crystal & symmetry & system & theory & result \\
\hline
Zn2AgNi2Ca & P-3m1, trigonal & constrained to the CaAu2AgZn2 lattice & HSE03 & density of states within about 0.2 eV of the Fermi level 0.410 states/eV per atom \\
NaGeH & P21/m & - & DFT-PBEsol & formation energy -0.12 eV per atom \\